DFT results

the elementary step SiHCl3* → SiHCl2* + Cl* on the Si-terminated (111) surface of NiSi2 at a preadsorbed Si coverage of 15.6 nm⁻² (surface cell area 1.15 nm²) was studied in harmonic transition-state theory on RPBE//rev-vdW-DF2 (remark: the saddle is mainly another motion than the bond's breaking), where its log10 of the reactive sticking probability at 300 °C equals -13.5.
the reaction SiH3CH3* → SiH2CH3* + H* on Ni/Si-terminated NiSi(111) precovered with 1.9 dmap per nm² (1.54 nm² cell, dmap: 1-dimethylamino-2-propoxide) was studied in harmonic transition-state theory on RPBE//rev-vdW-DF2 (remark: the layer has a lower arrangement that the search missed; the saddle has no imaginary mode on a rigid slab; the barrier may be too low, as DFT didn't follow the whole path; any barrier to entering the layer is left out), where its log10(reaction probability per collision from the gas) at 300 °C, site blocking by the layer ignored equals -8.6.
the reaction Mo(C6H6)2* → Mo(cyclo[CCHCHCHCHCH])(C6H6)* + H* on Si-terminated tetragonal MoSi2(112) precovered with 4.8 I per nm² (surface cell area 1.65 nm²) was studied in harmonic transition-state theory on RPBE//rev-vdW-DF2 (remark: the surface itself rearranges; the layer rearranges into a higher form than its reference, and a lower one may exist; any barrier to entering the layer is left out; only an estimate, as no saddle converged; may be too fast, as any rise to the separated fragments isn't counted), where its log10(reaction probability per collision from the gas) at 300 °C, site blocking by the layer ignored equals -29.4.
Within harmonic transition-state theory on RPBE//rev-vdW-DF2, the reaction AlH3(N(CH3)3)* → AlH3* + N(CH3)3* on Mo(110) precovered with 3.6 N(CH3)2 per nm² (surface cell area 1.12 nm²) (remark: the layer rearranges into a higher form than its reference, and a lower one may exist; no saddle, and the path may rise further; may be too fast, as any rise to the separated fragments isn't counted) is found to have a log10(reaction probability per collision from the gas) at 300 °C, site blocking by the layer ignored of -5.1.
the dissociation of adsorbed CH3CH2I into C2H5* and I* on Ru(0001) bearing 1.3 hexafluoroacetylacetonate per nm² (1.59 nm² cell, hfac: hexafluoroacetylacetonate) was studied in harmonic transition-state theory on r²SCAN+rVV10//rev-vdW-DF2 (remark: the same calculation in rev-vdW-DF2 missed its lab check on clean surfaces' barriers; any barrier to entering the layer is left out; further bonds break past the saddle), where its log10(reaction probability per collision from the gas) at 300 °C, site blocking by the layer ignored equals 0.0.
Within harmonic transition-state theory on optB88-vdW//rev-vdW-DF2, the reaction AlH3(N(CH3)3)* → AlH2(N(CH3)3)* + H* on Al-terminated θ-CuAl2(001) precovered with 6.2 I per nm² (surface cell area 1.46 nm²) (remark: the same calculation in rev-vdW-DF2 missed its lab check on clean surfaces' barriers; any barrier to entering the layer is left out; may be too fast, as any rise to the separated fragments isn't counted) is found to have a log10(reaction probability per collision from the gas) at 300 °C, site blocking by the layer ignored of -1.8.
Al(C2H5)3_ad → Al(C2H5)2_ad + C2H5_ad on Br-precovered Al3Ti(110) (Al-term., 7.1 Br_ad/nm²) (surface cell area 1.4 nm²) was studied in harmonic transition-state theory on optB88-vdW//rev-vdW-DF2 (remark: the same calculation in rev-vdW-DF2 missed its lab check on clean surfaces' barriers; the layer has a lower arrangement that the search missed; the surface itself rearranges; the search may have missed a lower arrangement of the layer; may include a further rebuilding of the surface; only an estimate, as no saddle converged; may be too fast, as any rise to the separated fragments isn't counted), where its log10(reaction probability per collision from the gas) at 300 °C, site blocking by the layer ignored equals -12.2.
the reaction Ir(CH2CHCHCH2)(Cp)* → Ir(CH2CHCCH2)(Cp)* + H* on Ir(111) precovered with 7.4 O per nm² (1.61 nm² cell) was studied in harmonic transition-state theory on RPBE//rev-vdW-DF2 (remark: any barrier to entering the layer is left out; may be too fast, as any rise to the separated fragments isn't counted), where its log10(reaction probability per collision from the gas) at 300 °C, site blocking by the layer ignored equals -13.5.
Si3H8* → SiH3SiHSiH3* + H* on the Si-terminated TaSi2(10-12) surface with 3.9 N(CH3)2/nm² preadsorbed (surface cell area 1.53 nm²) was studied in harmonic transition-state theory on RPBE//rev-vdW-DF2 (remark: the saddle has no imaginary mode on a rigid slab; the layer rearranges into a higher form than its reference, and a lower one may exist; the saddle is mainly another motion than the bond's breaking), where its log10(reaction probability per collision from the gas) at 300 °C, site blocking by the layer ignored equals -27.1.
the reaction Rh(acac)(cod)* → Rh(cod)* + acac* on Rh(111) precovered with 11.4 Al per nm² (1.57 nm² cell, acac: acetylacetonate, cod: 1,5-cyclooctadiene) was studied in harmonic transition-state theory on rev-vdW-DF2 (remark: this method missed its lab check on clean surfaces' barriers; the layer has a lower arrangement that the search missed; the search may have missed a lower arrangement of the layer; may be too fast, as any rise to the separated fragments isn't counted), where its log10 of the reactive sticking probability at 300 °C equals 0.0.
Within harmonic transition-state theory on rev-vdW-DF2, SiH2Cl2* → SiH2Cl* + Cl* on Si-terminated CoSi2(111) with 9.0 Cl nm⁻² preadsorbed (surface cell area 1.12 nm²) (remark: this method missed its lab check on clean surfaces' barriers; the barrier may be too high, as the path starts above the reactants' lowest state; may include a further rebuilding of the surface) is found to have a log10(reaction probability per collision from the gas) at 300 °C, site blocking by the layer ignored of -32.3.
Within harmonic transition-state theory on RPBE//rev-vdW-DF2, surface reaction Ti(CH3)Cl3* → TiCl3* + CH3* over Si-terminated C54-phase TiSi2(111) pre-covered by 8.8 Si atoms per square nanometre (surface cell area 1.36 nm²) (remark: may be too fast, as any rise to the separated fragments isn't counted) is found to have a log10 of the reactive sticking probability at 300 °C of -13.0.
Within harmonic transition-state theory on optB88-vdW//rev-vdW-DF2, the reaction Si3H8* → SiH3SiHSiH3* + H* on Si-terminated IrSi(011) (axes b < a < c) precovered with 2.5 CH2CHCH2 per nm² (surface cell area 1.57 nm²) (remark: the same calculation in rev-vdW-DF2 missed its lab check on clean surfaces' barriers; the layer rearranges into a higher form than its reference, and a lower one may exist) is found to have a log10(reaction probability per collision from the gas) at 300 °C, site blocking by the layer ignored of -8.9.
RhCl3* → RhCl2* + Cl* on Al/Rh-terminated RhAl(110) with 3.0 preadsorbed CH3CH(CH2)CH3 per nm² (surface cell area 1.01 nm²) was studied in harmonic transition-state theory on RPBE//rev-vdW-DF2 (remark: the layer rearranges into a higher form than its reference, and a lower one may exist; may be too fast, as any rise to the separated fragments isn't counted), where its log10(reaction probability per collision from the gas) at 300 °C, site blocking by the layer ignored equals 0.0.
Within harmonic transition-state theory on optB88-vdW//rev-vdW-DF2, the surface reaction Si3H8_ad → SiH3SiH2SiH2_ad + H_ad on Si-terminated WSi2(112) (tetragonal phase) in the presence of 14.5 coadsorbed F per nm² (surface cell area 1.24 nm²) (remark: the same calculation in rev-vdW-DF2 missed its lab check on clean surfaces' barriers; the layer has a lower arrangement that the search missed; the surface itself rearranges; counts from the reactant's rearranged layer; the top may be too high, as its layer is in a higher form than the reactant's; may include a further rebuilding of the surface) is found to have a log10(reaction probability per collision from the gas) at 300 °C, site blocking by the layer ignored of -15.0.
the reaction Ru(C6H6)(chd)* → Ru(cyclo[CH2CHCHCHCHCH])(C6H6)* + H* on Al-terminated RuAl(100) precovered with 16.1 H per nm² (1.61 nm² cell, chd: 1,3-cyclohexadiene) was studied in harmonic transition-state theory on RPBE//rev-vdW-DF2 (remark: any barrier to entering the layer is left out; DFT didn't follow the whole path; may be too fast, as any rise to the separated fragments isn't counted), where its log10(reaction probability per collision from the gas) at 300 °C, site blocking by the layer ignored equals -22.7.
the reaction Al(iPr-amd)(CH3)2* → Al(iPr-amd)(CH3)* + CH3* on Al/Ni-terminated NiAl(110) (iPr-amd: N,N'-diisopropylacetamidinate) was studied in harmonic transition-state theory on optB88-vdW//rev-vdW-DF2 (remark: the same calculation in rev-vdW-DF2 missed its lab check on barriers), where its log10 of the reactive sticking probability at 300 °C equals -0.9.
Within harmonic transition-state theory on rev-vdW-DF2, the Ni(CH2CHCH2)2* → Ni(CH2CHCH2)(CH2CCH2)* + H* step on Ni-terminated δ-Ni2Si(100), indexed with b < a < c, at an Si precoverage of 13.4 nm⁻² (surface cell area 1.05 nm²) (remark: this method missed its lab check on clean surfaces' barriers; the barrier may be far too high, as the path may not begin at the reactant's lowest pose; the surface itself rearranges; DFT didn't follow the whole path; may be too fast, as any rise to the separated fragments isn't counted) is found to have a log10 of the reactive sticking probability at 300 °C of 0.0.
Si2Cl6(ads) → 2 SiCl3(ads) on NbSi2(10-12) (Si-terminated) with a preadsorbed F coverage of 13.7 nm⁻² (surface cell area 1.53 nm²) was studied in harmonic transition-state theory on r²SCAN+rVV10//rev-vdW-DF2 (remark: the same calculation in rev-vdW-DF2 missed its lab check on clean surfaces' barriers; the barrier may be too high, as the path starts above the reactants' lowest state; the surface itself rearranges; the layer rearranges into a higher form than its reference, and a lower one may exist; may include a further rebuilding of the surface; no saddle, and the path may rise further; may be too fast, as any rise to the separated fragments isn't counted), where its log10(reaction probability per collision from the gas) at 300 °C, site blocking by the layer ignored equals -29.2.
Within harmonic transition-state theory on optB88-vdW//rev-vdW-DF2, the reaction SiHCl3* → SiHCl2* + Cl* on Si-terminated MnP-type RhSi(011) (axes b < a < c) precovered with 3.8 CH2CHCH2 per nm² (surface cell area 1.58 nm²) (remark: the same calculation in rev-vdW-DF2 missed its lab check on clean surfaces' barriers; the layer has a lower arrangement that the search missed; the layer rearranges into a higher form than its reference, and a lower one may exist; any barrier to entering the layer is left out; the saddle is mainly another motion than the bond's breaking; may be too fast, as any rise to the separated fragments isn't counted; further bonds break past the saddle) is found to have a log10(reaction probability per collision from the gas) at 300 °C, site blocking by the layer ignored of -2.2.
Within harmonic transition-state theory on r²SCAN+rVV10//rev-vdW-DF2, the reaction Al(CH3)2Cl* → Al(CH3)Cl* + CH3* on Al-terminated γ-TiAl(110) precovered with 17.5 F per nm² (surface cell area 1.37 nm²) (remark: the same calculation in rev-vdW-DF2 missed its lab check on clean surfaces' barriers; the layer has a lower arrangement that the search missed; the barrier may be too high, as the path starts above the reactants' lowest state; the surface itself rearranges; the search may have missed a lower arrangement of the layer; may include a further rebuilding of the surface; any barrier to entering the layer is left out; DFT didn't follow the whole path; the slab's lower magnetic state isn't used; may be too fast, as any rise to the separated fragments isn't counted) is found to have a log10(reaction probability per collision from the gas) at 300 °C, site blocking by the layer ignored of -2.8.
Within harmonic transition-state theory on RPBE//rev-vdW-DF2, the reaction Sc(N(CH3)2)3* → Sc(CH3NCH2)(N(CH3)2)2* + H* on Al/Sc-terminated Al3Sc(111) precovered with 3.4 N(CH3)2 per nm² (surface cell area 2.03 nm²) (remark: the surface itself rearranges; the layer rearranges into a higher form than its reference, and a lower one may exist; may be too fast, as any rise to the separated fragments isn't counted) is found to have a log10(reaction probability per collision from the gas) at 300 °C, site blocking by the layer ignored of -33.4.